{"formula": "Zn4MnTe5", "sg": "Cm", "xc": "r2SCAN+rVV10", "n(Zn 3d) per atom summed over filled states": 10, "band center ε_3d − E_VBM of occupied Zn states [eV]": -6.88, "n(Mn 3d) per atom summed over filled states": 5.4, "band center ε_3d − E_VBM of occupied Mn states [eV]": -3.02, "n(Te 5s) per atom summed over filled states": 1.9, "band center ε_5s − E_VBM of occupied Te states [eV]": -11.11}
{"formula": "C14H4S12", "sg": "P-1", "xc": "r2SCAN+rVV10 shifted to the HSE06 gap", "long-wavelength index of refraction": 2.18, "high-frequency dielectric constant ε_∞": 4.75, "refractive index at a wavelength of 589 nm": 2.38, "Δn(λ → ∞)": 0.602, "birefringence at 589 nm": 0.771, "direct absorption onset at α = 1 μm⁻¹ [eV]": 2.10}